{"formula": "monoclinic GeSi3C3Sn", "sg": "Cm", "case": "(0 1 0)-oriented surface, 3.4 Å thick", "xc": "PBE", "work function [eV]": 4.7}
{"formula": "trigonal In2PAs", "sg": "P3m1", "case": "(11-20)-oriented surface, 6.3 Å thick", "xc": "HSE06@PBE", "calculated smallest direct gap [eV]": 1.941}
{"formula": "YSc3In4Al4N12", "sg": "P3m1", "xc": "PBEsol", "elastic constant C33 [GPa]": 419.8, "elastic constant C44 [GPa]": 105.7, "highest zone-centre vibration of the computed cell [cm⁻¹]": 676.6, "energy of mixing from ScInAlN3 and YInAlN3 in the P3m1 structure [meV/atom]": 8.088, "Poisson's ratio (Hill average)": 0.262, "longitudinal speed of sound in a polycrystal [km/s]": 7.723}
{"formula": "monoclinic KEuAu2Al2", "sg": "Cm", "case": "(0 1 0)-oriented surface, 7.3 Å thick", "xc": "PBE", "surface energy [J/m2]": 0.5}
{"formula": "β-W-type Nb3In", "case": "substitutional Cd impurity at the In site, 1/8 substitution", "xc": "PBEsol", "substitution energy [eV]": 0.7}
{"formula": "YPtSb", "sg": "F-43m", "case": "(110) surface, 6.9 Å film", "xc": "r2SCAN", "mean distance to the nearest neighbour [Å]": 2.763, "distance between the film's outermost nuclei [Å]": 4.941, "shortest distance between two atoms [Å]": 2.687}
{"formula": "rhombohedral InSbSeTe2", "sg": "R3m", "case": "atomically thin sheet, 1L", "xc": "PBE+D3(BJ)", "cleavage energy [J/m2]": 0.4}
{"formula": "WSeTe", "sg": "R3m", "case": "sheet, 1 layer", "xc": "B3LYP", "calculated smallest direct gap [eV]": 2.419}
{"formula": "WSSe", "case": "substitutional N impurity at the S site in a sheet, 1/12 substitution", "xc": "r2SCAN", "remark": "doubtful: it includes the strain energy of another functional's geometry", "substitution energy [eV]": 1.7}
{"formula": "orthorhombic SrMgO2", "sg": "Pnma", "xc": "PBE", "energy of formation [eV/atom]": -2.6}
{"formula": "MnBi2P2I2", "sg": "R-3m", "case": "sheet, 2 layers", "xc": "rev-vdW-DF2", "work function [eV]": 4.9}
{"formula": "InAlPSb", "sg": "P3m1", "case": "(11-20) surface, 6.4 Å film", "xc": "PET-OMat-S (machine-learned potential)", "surface energy [J/m2]": 0.5}